Computed values

r2SCAN meta-GGA gives Ba2NbO3N (space group Immm) a number of 5p electrons per barium atom in filled states of 5.9, a mean energy of the filled barium 5p states measured from the valence band edge of -12.07 eV, a number of 4d electrons per niobium atom in filled states of 2.7, a mean energy of the filled niobium 4d states measured from the valence band edge of -4.03 eV, a number of 2p electrons per oxygen atom in filled states of 5.1 and a mean energy of the filled oxygen 2p states measured from the valence band edge of -3.23 eV.
r2SCAN meta-GGA predicts that ZrNb5C6 (space group C2/m, monoclinic) has a C44 of 231 GPa, a C55 of 232 GPa, a C66 of 203 GPa, a C15 of -38.6 GPa, a C25 of 36.4 GPa and a C35 of 1.9 GPa.
r2SCAN meta-GGA predicts that the 119Sn Mössbauer spectrum of YVNi2Sn2 (space group Pmn21) has a ⟨δ⟩ relative to CaSnO3 or SnO2 of 1.61 mm/s.
r2SCAN+rVV10 gives MgCdSn2P4 (space group I-4, tetragonal) a VB1–VB2 splitting of 0.00 eV.
r2SCAN meta-GGA gives LaZnAl (space group Pnma) an electronic density of states at the Fermi level N(EF) of 0.29 per eV per atom.
r2SCAN meta-GGA predicts that Sc8NSe3S3 (space group R-3m, rhombohedral) has a mean atomic volume of 19.2 Å³ per atom.
r2SCAN+rVV10 gives DyUSe4 (space group C2/m, monoclinic) (remark: 4f levels left out) a distance to the convex hull of 65 meV atom⁻¹, a density of 6.66 g cm⁻³ and a total magnetization excluding 4f moments of 0.00 μB per formula unit.
r2SCAN meta-GGA predicts that HfTiW14 (space group Cmmm, orthorhombic) has a Hf 5d partial density of states at the Fermi level per eV per Hf atom of 0.28, a Ti 3d partial density of states at the Fermi level per eV per Ti atom of 0.41 and a W 5d partial density of states at the Fermi level per eV per W atom of 0.28.